Calculated properties

* Be3Fe (P4/mmm), -0.8% uniaxial strain parallel to [110]: HSE06 (remark: not the ground state; doubtful: it relaxed to a cell whose proportions differ from the given one's by over 8%) N(E) within ~0.4 eV of EF 0.237 states/eV per atom, largest normal-mode wavenumber at the simulation cell's Brillouin-zone center 594.4 1/cm, maximum site-projected spin moment 2.366 μB, elastic strain energy 0.375 meV/atom, σ (uniaxial, tension positive) -1.760 GPa